Calculated properties

AgInSeS (Cc), (010) facet, outermost layer InSeS, subsurface Ag; r2SCAN+rVV10; surface energy: 0.52 J/m²